Computed values

[HSE06] CaZrRhAl [F-43m] (remark: doubtful): direction-averaged hole mass m_h (harmonic mean) = 0.747 m0
[TASK] ordered BeCd0.5Hg0.5Te2 [I-4]: direction-averaged hole mass m_h (harmonic mean) = 0.370 m0
[PBEsol] ordered Ga0.75Al0.25Sb0.75As0.25 [Cm] (remark: doubtful: the gap is so narrow that the bands may be inverted): direction-averaged hole mass m_h (harmonic mean) = 0.065 m0
[TASK] YRhH6 [R-3m]: direction-averaged hole mass m_h (harmonic mean) = 0.282 m0
[TASK] Mg2GeS4 [Fd-3m]: direction-averaged hole mass m_h (harmonic mean) = 0.527 m0
[r²SCAN] YBi3O4Se2 [Amm2]: direction-averaged hole mass m_h (harmonic mean) = 0.547 m0, Γ-point frequency of the computational cell's topmost phonon branch = 522.2 cm^-1, mixing energy relative to Bi2O2Se and Y2O2Se in the I4/mmm structure = 1.794 meV per atom
[TASK] CaAl2C2 [P-3m1]: direction-averaged hole mass m_h (harmonic mean) = 0.478 m0
[AM05+U] BeZn3SeTe3 [Amm2]: direction-averaged hole mass m_h (harmonic mean) = 0.268 m0